Calculated properties

We ran DFT-r2SCAN on RhPTe in #29 and found that its heat of formation is -0.59 eV/atom.